Task: estimate the r2SCAN+rVV10 result for Bi1 Pr2 Te1 (I4_1/amd).
Answer: B_0 59 GPa

Q: What does r2SCAN give for Sc2SbS (R-3m)?
A: The B_0 is 84 GPa.

Task: estimate the r2SCAN result for In1 Pd3 Sr2 (R-3m).
Answer: B_0 75 GPa

Q: What does r2SCAN give for Mn1 O6 Sb2 (P-31m)?
A: The B_0 is 131 GPa.

Task: estimate the r2SCAN result for Cl4 Cu3 (I-42m).
Answer: B_0 26 GPa

Q: What does r2SCAN+rVV10 give for skutterudite Sn3Ir2Te3?
A: The B_0 is 98 GPa.

Q: What does r2SCAN give for LiNi4Zn3 (Pmmm)?
A: The B_0 is 145 GPa.

Task: estimate the r2SCAN result for Hf2 Ir1 N2 (P-3m1).
Answer: B_0 186 GPa

Task: estimate the r2SCAN result for Ni3 Rh2 (R-3m).
Answer: B_0 232 GPa

Task: estimate the r2SCAN result for B19 MoRh (Pmma).
Answer: B_0 287 GPa

Q: What does r2SCAN give for Al2 Cu1 Tc1 (P4/mmm)?
A: The B_0 is 177 GPa.

Q: What does r2SCAN+rVV10 give for Br2 La2 Pb1 (P-3m1)?
A: The B_0 is 26 GPa.

Q: What does r2SCAN give for B1 Ir6 Sc2 (Fm-3m)?
A: The B_0 is 269 GPa.

Q: What does r2SCAN+rVV10 give for Ba1 Ca1 Hg1 Te3 (Cmcm)?
A: The B_0 is 31 GPa.

Task: estimate the r2SCAN result for Be15FeO16 (Cm).
Answer: B_0 216 GPa

Task: estimate the r2SCAN result for ordered ZnTe0.5Se0.5 (I-42d).
Answer: B_0 57 GPa